Computed values

formula  symmetry  case  method  remark  result
tetragonal intermetallic TiNb$_{2}$Ru$_{3}$  #123  -  WC  -  density of states within about 0.2 eV of the Fermi energy 0.983 states/eV per atom
tetragonal ordered RuAl$_{0.5}$Ga$_{0.5}$  #123  -  DFT-PBEsol  -  density of states within about 0.2 eV of the Fermi energy 0.815 states/eV per atom; average Fermi velocity 4.772 10⁵ m/s; G$_{Hill}$ 111.1 GPa; VRH-averaged elastic modulus E 286.2 GPa; elastic tensor component C$_{11}$ 388.3 GPa; elastic tensor component C$_{12}$ 119.7 GPa
tetragonal intermetallic YPdAl$_{5}$  #123  lattice parameters set to YNiAl$_{5}$ values  DFT-r2SCAN  -  density of states within about 0.2 eV of the Fermi energy 0.269 states/eV per atom
orthorhombic Ti$_{2}$MoAlN$_{2}$ (titanium molybdenum aluminum nitride)  #44  at 8 GPa  r2SCAN+SOC  -  density of states within about 0.2 eV of the Fermi energy 0.623 states/eV per atom
rhombohedral intermetallic V$_{3}$Mo$_{2}$  #166  uniaxial [0001] strain of -2.25%, laterally clamped  TM  -  density of states within about 0.2 eV of the Fermi energy 0.973 states/eV per atom; E$_{strained}$ − E$_{unstrained}$ 6.946 meV per atom; σ (uniaxial, tension positive) -6.704 GPa
La2Pt  I4/mcm  on the lattice of La2Ni  vdW-DF-cx  -  density of states within about 0.2 eV of the Fermi energy 1.051 states/eV per atom
orthorhombic Cs$_{2}$HgI (cesium mercury iodide)  #63  -  DFT-PBEsol  doubtful  density of states within about 0.2 eV of the Fermi energy 0.383 states/eV per atom
LaAl2Sb  P4/mmm  -  MS-B86bl  -  density of states within about 0.2 eV of the Fermi energy 0.482 states/eV per atom
cubic intermetallic InNiSn  #216  -  HSEsol  -  density of states within about 0.2 eV of the Fermi energy 0.265 states/eV per atom; average Fermi velocity 12.68 10⁵ m/s; G$_{Hill}$ 48.75 GPa; VRH-averaged elastic modulus E 126.7 GPa; elastic tensor component C$_{11}$ 177.4 GPa; elastic tensor component C$_{12}$ 69.28 GPa
orthorhombic intermetallic CaAg$_{3}$Ga$_{2}$  #65  (001)-plane biaxial strain: +1%  rev-vdW-DF2  -  density of states within about 0.2 eV of the Fermi energy 0.359 states/eV per atom; E$_{strained}$ − E$_{unstrained}$ 1.595 meV per atom; half-trace of the in-plane stress tensor (compression negative) 1.176 GPa
Be  P63/mmc  +5.4% shear strain between [0001] and [11-20]  PBEsol+D3(BJ)  -  density of states within about 0.2 eV of the Fermi energy 0.069 states/eV per atom; direction-averaged ω$_{p}$ 5.873 eV; ρ$_{0λ}$ averaged over transport directions 18.07 10⁻¹⁶ Ω m²; E$_{strained}$ − E$_{unstrained}$ 12.73 meV per atom; stress in shear 9.879 GPa
Sc6TaNbO2  Fm-3m  -  HSE12s  -  density of states within about 0.2 eV of the Fermi energy 1.028 states/eV per atom
α-elemental tin  #227  (110)-plane biaxial strain: +0.5%  DFT-PBEsol  -  density of states within about 0.2 eV of the Fermi energy 0.074 states/eV per atom; E$_{strained}$ − E$_{unstrained}$ 0.390 meV per atom; half-trace of the in-plane stress tensor (compression negative) 0.371 GPa
tetragonal intermetallic TiAu$_{3}$  #139  -  rMS-RPBEl  -  density of states within about 0.2 eV of the Fermi energy 0.728 states/eV per atom; average Fermi velocity 3.743 10⁵ m/s
orthorhombic BiInSb$_{2}$Te$_{6}$  #44  -  WC  -  density of states within about 0.2 eV of the Fermi energy 0.460 states/eV per atom
tetragonal LaCu$_{2}$P$_{2}$ (lanthanum copper phosphide)  #139  -  SCAN  -  density of states within about 0.2 eV of the Fermi energy 0.310 states/eV per atom